Compound & Case & Theory & Remark & Most-stable-site formation energy (charge -1, only hydridic H counted at -1) [eV] \\
\hline
interstitial H in a-InGaZnO$_4$ at a reduced density of 5.24 g/cm³ & 168-atom supercell, sample 6, E$_F$ at the CBM, referenced to ½H$_2$ & r²SCAN & a learned potential made the glass; not checked against measurements & 0.37 \\